Simulation summary

Compound & Symmetry & Theory & Remark & Formation enthalpy [eV atom⁻¹] \\
\hline
AsHMgZn & R-3m & MACE-MPA-0 (machine-learned potential) & - & -0.25 \\
SnGe4S2Te3 & I4mm & hybrid DFT (HSE06) & doubtful: it includes the strain energy of another functional's geometry & -0.03 \\
GaNi$_8$ & I4/mmm & PET-OMat-S (machine-learned potential) & - & -0.11 \\
Ti2W2N3 & I4/mmm & DFT (r2SCAN) & - & -1.11 \\
TiMo2VTe8 & Pmm2 & BEEF-vdW & doubtful: it includes the strain energy of another functional's geometry & -0.29 \\
Ga$_5$HfIr & P4/mmm & MS-PBEl & doubtful: it includes the strain energy of another functional's geometry & -0.45 \\
NbPt$_{14}$V & P-1 & SevenNet-0 (machine-learned potential) & - & -0.31 \\
TiSi2C3 & Cmc21 & DFT (r2SCAN) & - & -0.30 \\
Ce4Pt3AuIn2 & Amm2 & hybrid DFT (HSE06) & - & -1.04 \\
SrLaZnNbO6 & P1 & DFT (PBEsol) & - & -2.83 \\
GeTa & F-43m & WC & - & 1.08 \\
ordered Hf$_3$Sn$_{0.5}$Si$_{0.5}$ & Pm-3 & DFT (LDA) & - & -0.28 \\
FePtRhV & Pmmm & LAK & doubtful & -0.49 \\
Br$_2$GeY$_2$ & P-3m1 & r2SCAN+D3(BJ) & - & -1.84 \\
La$_3$O$_9$Sc$_2$Y & P3m1 & MACE-MPA-0 (machine-learned potential) & - & -3.52 \\
AuF$_6$P & F-43m & optB86b-vdW & doubtful: it includes the strain energy of another functional's geometry & -2.00 \\